Calculated properties

crystal & space group & case & theory & formation energy [eV] \\
\hline
Hf3CN2 & C2/m & neutral Hf vacancy (site 1 of 2), 30-atom cell, from the pure elements & r2SCAN meta-GGA & 3.45 \\